crystal; symmetry; system; theory; substitutional energy [eV]
Nb2Pt3; C2/m; Ag-on-Pt substitution (next to 8 Nb and 4 Pt), site fraction 1/21; r²SCAN; 1.9